Calculated properties

| compound | symmetry | case | theory | remark | result |
|---|---|---|---|---|---|
| Fe₇Si | #139 | - | HSE06 | - | mean density of states in a window of roughly ±0.2 eV centred on E_F 0.295 states/eV per atom; spin polarisation near the Fermi level -19.85 %; highest spin moment of any atom 2.854 μ_B |
| Ca₄LaSe₅ | - | film, in (001) orientation,, ~15 Å thick ({100} of the parent cubic lattice), outermost Ca replaced by Sr | PBEsol+D3(BJ) | - | mean density of states in a window of roughly ±0.2 eV centred on E_F 0.160 states/eV per atom |
| tetragonal Heusler FeRh₂Sn(100) slab | - | film thickness 8.2 Å | r²SCAN | - | mean density of states in a window of roughly ±0.2 eV centred on E_F 0.727 states/eV per atom; highest spin moment of any atom 3.517 μ_B |
| TaPt₂(001) slab | #139 | film thickness 16.8 Å | r²SCAN | - | mean density of states in a window of roughly ±0.2 eV centred on E_F 0.461 states/eV per atom |
| PtAu(100) slab | #65 | film thickness 8.3 Å | HSEsol | doubtful | mean density of states in a window of roughly ±0.2 eV centred on E_F 0.520 states/eV per atom |
| IrGe₄ | #68 | - | vdW-DF3-opt1 | - | mean density of states in a window of roughly ±0.2 eV centred on E_F 0.302 states/eV per atom |
| SrAu₂Ga(112̄0) slab | #194 | film thickness 11.3 Å | PBEsol | doubtful | mean density of states in a window of roughly ±0.2 eV centred on E_F 0.586 states/eV per atom |
| W₃RuIr₂ | #123 | - | HISS | - | mean density of states in a window of roughly ±0.2 eV centred on E_F 0.451 states/eV per atom |
| YPo(101̄0) slab | #225 | film thickness 6.3 Å | HSE06 | - | mean density of states in a window of roughly ±0.2 eV centred on E_F 0.616 states/eV per atom |
| Mn₃P(001) slab | #63 | film thickness 8.6 Å | PBEsol | not the ground state; doubtful | mean density of states in a window of roughly ±0.2 eV centred on E_F 0.921 states/eV per atom; spin polarisation near the Fermi level -12.18 %; highest spin moment of any atom 2.853 μ_B |
| Cr₃Ru(110) slab | #123 | film thickness 6.0 Å | r²SCAN | doubtful | mean density of states in a window of roughly ±0.2 eV centred on E_F 0.908 states/eV per atom; spin polarisation near the Fermi level 37.81 %; highest spin moment of any atom 3.355 μ_B |
| Mn₆Co₅Pt(001) slab | #71 | film thickness 6.1 Å | HSE06 | - | mean density of states in a window of roughly ±0.2 eV centred on E_F 0.238 states/eV per atom; spin polarisation near the Fermi level 16.39 %; highest spin moment of any atom 4.049 μ_B |
| MgZn2 | C2/c | - | r²SCAN | - | mean density of states in a window of roughly ±0.2 eV centred on E_F 0.244 states/eV per atom |
| MgYAu₄Zn₂ | - | film, in (112̄0) orientation,, approx. thickness 9 Å, Ag instead of the outermost Au | r²SCAN | - | mean density of states in a window of roughly ±0.2 eV centred on E_F 0.454 states/eV per atom |
| Y₅P₄S(100) slab | #87 | film thickness 8.8 Å | HSE06 | - | mean density of states in a window of roughly ±0.2 eV centred on E_F 0.203 states/eV per atom |
| Y₆Ru₅Ag | - | film, in (001) orientation,, ~7 Å thick ({110} of the parent cubic lattice), outermost Ru replaced by Fe | PBEsol | - | mean density of states in a window of roughly ±0.2 eV centred on E_F 1.695 states/eV per atom; spin polarisation near the Fermi level -61.10 %; highest spin moment of any atom 2.349 μ_B |